Calculations on orthorhombic LiBiSCl2 (space group #63) with LDA yield a CBM effective mass of 0.41 m0.